DFT results

Rh3NiB2 (C2/m), (100) surface, 5.5 Å film; DFT (PBEsol); work function φ: 4.85 eV